Computed values

Task: estimate the optB88-vdW result for neutral V_W (next to 6 Se) in MoWS2Se2 (space group P3m1, no. 156) (36-atom cell).
Answer: net spin moment of the cell 0.018 μB and largest spin moment on one atom 0.001 μB